Relaxed structures from a DFT study of SiHI2 adsorbed on Si-terminated C54-TiSi2(111) precovered with 5.9 I per nm²

They can include metastable forms and reference structures, such as a clean host or a free molecule. Learned potentials proposed many of the starting structures, and made any amorphous part.

A slab (HI10Si49Ti24), relaxed in rev-vdW-DF2 with the first 30 atoms held:
84
Lattice="11.8869 0 0 -3.2621 11.4608 0 0 0 25" pbc="T T F"
Si 0.07 2.651 6
Si 6.014 2.651 6
Si 2.945 6.471 6
Si 8.889 6.471 6
Si -0.123 10.292 6
Si 5.82 10.292 6
Si 3.042 1.896 6.934
Si 8.986 1.896 6.934
Si -0.026 5.716 6.934
Si 5.917 5.716 6.934
Si 2.849 9.536 6.934
Si 8.792 9.536 6.934
Ti 5.072 0.384 7.256
Ti 11.016 0.384 7.256
Ti 2.004 4.204 7.256
Ti 7.947 4.204 7.256
Ti -1.065 8.024 7.256
Ti 4.879 8.024 7.256
Ti -0.968 3.448 8.19
Ti 4.975 3.448 8.19
Ti 1.907 7.269 8.19
Ti 7.85 7.269 8.19
Ti -1.162 11.089 8.19
Ti 4.782 11.089 8.19
Si 1.062 1.936 8.512
Si 7.005 1.936 8.512
Si 3.937 5.757 8.512
Si 9.88 5.757 8.512
Si 0.868 9.577 8.512
Si 6.812 9.577 8.512
Si 3.941 1.183 9.427
Si 9.909 1.199 9.439
Si 0.917 5.042 9.42
Si 3.776 8.87 9.442
Si 6.884 5.023 9.463
Si -2.19 8.857 9.469
Si 2.899 3.442 9.687
Si -0.182 7.323 9.705
Si 5.783 7.283 9.703
Si 2.695 11.108 9.748
Si 8.674 11.125 9.735
Si 8.872 3.467 9.754
Si -0.099 2.688 10.472
Si 5.896 2.676 10.519
Si 2.889 6.58 10.49
Si 5.712 10.325 10.484
Si 8.797 6.516 10.664
Si -0.185 10.316 10.737
Ti 4.813 4.946 11.036
Ti 1.949 1.208 11.054
Ti -1.036 4.998 11.103
Ti 7.949 1.159 11.161
Ti 1.843 8.782 11.167
Ti 7.751 8.832 11.247
Ti 2.005 4.241 11.937
Ti 4.804 8.058 11.948
Ti 4.916 0.364 12.014
Ti 10.942 0.477 11.971
Ti 7.775 4.184 11.979
Si 0.874 6.454 12.021
Si 6.73 6.456 12.027
Ti -1.208 7.984 11.972
Si 3.901 2.661 12.138
Si -2.151 10.442 12.179
Si 9.792 2.767 12.251
Si 3.658 10.332 12.31
Si 0.24 2.651 12.814
Si 3.266 6.259 12.814
Si 5.982 10.224 12.831
Si 6.182 2.384 12.884
Si 9.507 5.523 13.262
Si -0.378 11.226 13.5
I 8.652 8.032 13.984
I 0.717 8.185 14.089
I 1.974 3.566 14.763
I 2.815 11.189 14.753
I 6.787 3.802 14.91
I 4.61 7.381 14.851
I 7.029 11.447 14.921
I 10.374 5.049 15.591
Si 2.329 0.133 15.856
H 0.997 0.784 16.03
I -1.221 9.433 17.085
I 3.86 1.455 17.332

A slab (HI10Si49Ti24), relaxed in rev-vdW-DF2 with the first 30 atoms held:
84
Lattice="11.8869 0 0 -3.2621 11.4608 0 0 0 25" pbc="T T F"
Si 0.07 2.651 6
Si 6.014 2.651 6
Si 2.945 6.471 6
Si 8.889 6.471 6
Si -0.123 10.292 6
Si 5.82 10.292 6
Si 3.042 1.896 6.934
Si 8.986 1.896 6.934
Si -0.026 5.716 6.934
Si 5.917 5.716 6.934
Si 2.849 9.536 6.934
Si 8.792 9.536 6.934
Ti 5.072 0.384 7.256
Ti 11.016 0.384 7.256
Ti 2.004 4.204 7.256
Ti 7.947 4.204 7.256
Ti -1.065 8.024 7.256
Ti 4.879 8.024 7.256
Ti -0.968 3.448 8.19
Ti 4.975 3.448 8.19
Ti 1.907 7.269 8.19
Ti 7.85 7.269 8.19
Ti -1.162 11.089 8.19
Ti 4.782 11.089 8.19
Si 1.062 1.936 8.512
Si 7.005 1.936 8.512
Si 3.937 5.757 8.512
Si 9.88 5.757 8.512
Si 0.868 9.577 8.512
Si 6.812 9.577 8.512
Si 3.946 1.178 9.428
Si 9.922 1.211 9.437
Si 0.935 5.058 9.423
Si 3.78 8.873 9.433
Si 6.885 5.03 9.458
Si -2.181 8.86 9.471
Si 2.906 3.442 9.68
Si 8.864 3.465 9.741
Si -0.182 7.321 9.687
Si 5.785 7.294 9.729
Si 2.697 11.109 9.736
Si 8.681 11.125 9.735
Si -0.085 2.693 10.506
Si 5.899 2.686 10.506
Si 2.897 6.574 10.509
Si 5.747 10.36 10.507
Si 8.796 6.526 10.656
Si -0.177 10.326 10.741
Ti 1.958 1.218 11.045
Ti 4.832 4.948 11.043
Ti 7.94 1.173 11.124
Ti -1.052 5.006 11.059
Ti 1.839 8.78 11.131
Ti 7.763 8.837 11.258
Ti 1.934 4.184 11.925
Ti -1.185 7.991 11.943
Ti 4.954 0.368 12.01
Ti 10.902 0.447 11.953
Ti 7.805 4.195 11.985
Si 0.878 6.439 11.997
Si 3.89 2.667 12.143
Si 6.753 6.464 12.056
Ti 4.777 7.973 12.055
Si 9.803 2.74 12.207
Si -2.136 10.471 12.192
Si 3.705 10.322 12.261
Si 6.167 2.442 12.872
Si 0.247 2.596 12.85
Si 3.224 6.183 12.878
Si 6.008 10.132 12.873
Si 9.563 5.55 13.243
Si -0.377 11.381 13.459
I 8.72 8.035 13.963
I 0.753 8.219 14.032
I 2.834 11.195 14.717
I 2.681 4.435 14.827
I 10.279 0.065 14.89
I 6.937 3.796 14.897
I 5.129 7.73 14.914
I -1.334 5.019 15.517
Si 2.277 0.512 15.721
H 1.029 1.339 15.805
I -1.483 9.872 16.967
I 3.898 1.7 17.198

A slab (HI10Si49Ti24), relaxed in rev-vdW-DF2 with the first 30 atoms held:
84
Lattice="11.8869 0 0 -3.2621 11.4608 0 0 0 25" pbc="T T F"
Si 0.07 2.651 6
Si 6.014 2.651 6
Si 2.945 6.471 6
Si 8.889 6.471 6
Si -0.123 10.292 6
Si 5.82 10.292 6
Si 3.042 1.896 6.934
Si 8.986 1.896 6.934
Si -0.026 5.716 6.934
Si 5.917 5.716 6.934
Si 2.849 9.536 6.934
Si 8.792 9.536 6.934
Ti 5.072 0.384 7.256
Ti 11.016 0.384 7.256
Ti 2.004 4.204 7.256
Ti 7.947 4.204 7.256
Ti -1.065 8.024 7.256
Ti 4.879 8.024 7.256
Ti -0.968 3.448 8.19
Ti 4.975 3.448 8.19
Ti 1.907 7.269 8.19
Ti 7.85 7.269 8.19
Ti -1.162 11.089 8.19
Ti 4.782 11.089 8.19
Si 1.062 1.936 8.512
Si 7.005 1.936 8.512
Si 3.937 5.757 8.512
Si 9.88 5.757 8.512
Si 0.868 9.577 8.512
Si 6.812 9.577 8.512
Si 9.923 1.23 9.448
Si 0.904 5.024 9.426
Si 6.841 5.029 9.43
Si -2.145 8.825 9.44
Si 3.803 8.854 9.447
Si 3.954 1.216 9.463
Si 2.916 3.481 9.716
Si 8.835 3.477 9.729
Si -0.14 7.279 9.713
Si 5.794 7.262 9.718
Si 2.692 11.134 9.707
Si 8.673 11.085 9.705
Si -0.006 2.705 10.489
Si 2.778 6.521 10.492
Si 5.78 10.405 10.513
Si 8.758 6.424 10.624
Si 5.971 2.701 10.688
Si -0.206 10.301 10.687
Ti -1.018 4.981 11.12
Ti 4.824 5.029 11.066
Ti 7.709 8.746 11.053
Ti 1.832 8.808 11.141
Ti 2.002 1.145 11.204
Ti 7.978 1.166 11.158
Ti -1.292 7.928 11.837
Ti 10.958 0.386 11.944
Ti 4.947 0.363 11.984
Ti 7.858 4.233 11.995
Ti 1.915 4.275 11.983
Ti 4.845 8.061 11.956
Si 3.756 10.292 12.023
Si 3.95 2.777 12.086
Si -2.248 10.227 12.081
Si 9.84 2.689 12.238
Si 6.732 6.463 12.192
Si 0.752 6.591 12.313
Si 0.3 2.466 12.822
Si 3.084 6.422 12.846
Si 6.175 10.031 12.838
Si 5.824 3.414 13.321
Si 8.789 6.864 13.273
Si 0.426 9.069 13.31
I 2.962 0.38 13.971
I 6.906 0.526 14.122
I 9.148 3.774 14.601
I 1.44 3.64 14.832
I 4.269 7.621 14.828
I 7.475 11.258 14.831
I 8.19 7.356 15.709
Si 0.245 9.004 15.683
I 5.284 3.776 15.774
H -1.152 9.423 15.998
I 0.45 6.728 16.612
I 1.67 10.48 17.104

A slab (I8Si48Ti24), relaxed in rev-vdW-DF2 with the first 30 atoms held:
80
Lattice="11.8869 0 0 -3.2621 11.4608 0 0 0 25" pbc="T T F"
Si 0.07 2.651 6
Si 6.014 2.651 6
Si 2.945 6.471 6
Si 8.889 6.471 6
Si -0.123 10.292 6
Si 5.82 10.292 6
Si 3.042 1.896 6.934
Si 8.986 1.896 6.934
Si -0.026 5.716 6.934
Si 5.917 5.716 6.934
Si 2.849 9.536 6.934
Si 8.792 9.536 6.934
Ti 5.072 0.384 7.256
Ti 11.016 0.384 7.256
Ti 2.004 4.204 7.256
Ti 7.947 4.204 7.256
Ti -1.065 8.024 7.256
Ti 4.879 8.024 7.256
Ti -0.968 3.448 8.19
Ti 4.975 3.448 8.19
Ti 1.907 7.269 8.19
Ti 7.85 7.269 8.19
Ti -1.162 11.089 8.19
Ti 4.782 11.089 8.19
Si 1.062 1.936 8.512
Si 7.005 1.936 8.512
Si 3.937 5.757 8.512
Si 9.88 5.757 8.512
Si 0.868 9.577 8.512
Si 6.812 9.577 8.512
Si 9.917 1.227 9.433
Si 0.908 5.028 9.43
Si 6.831 5.024 9.421
Si -2.146 8.842 9.446
Si 3.806 8.858 9.438
Si 3.952 1.231 9.453
Si 2.921 3.491 9.72
Si 8.833 3.491 9.725
Si -0.157 7.279 9.688
Si 5.795 7.264 9.717
Si 2.677 11.13 9.735
Si 8.652 11.1 9.686
Si -0.017 2.704 10.485
Si 2.809 6.522 10.488
Si 5.742 10.375 10.494
Si 8.754 6.431 10.614
Si 5.958 2.678 10.651
Si -0.17 10.326 10.704
Ti 7.997 1.173 11.104
Ti -1.026 4.985 11.124
Ti 4.845 4.999 11.095
Ti 1.88 8.823 11.105
Ti 7.698 8.75 11.067
Ti 1.99 1.153 11.213
Ti 10.952 0.41 11.941
Ti -1.288 7.916 11.853
Ti 4.84 8.078 11.948
Ti 7.835 4.193 11.997
Ti 1.919 4.288 11.979
Si -2.268 10.245 12.01
Ti 4.959 0.381 12.079
Si 3.908 2.757 12.082
Si 6.746 6.47 12.192
Si 0.801 6.607 12.216
Si 3.769 10.364 12.189
Si 9.837 2.701 12.257
Si 0.285 2.516 12.826
Si 3.114 6.419 12.847
Si 6.137 10.095 12.835
Si 0.34 9.303 13.089
Si 5.888 3.097 13.271
Si 8.815 6.789 13.26
I 2.888 0.379 14.097
I 6.559 0.078 14.573
I 9.04 3.652 14.632
I 4.378 7.528 14.844
I 7.478 11.242 14.833
I 1.318 3.798 14.87
I 5.263 3.593 15.705
I 8.497 7.346 15.722
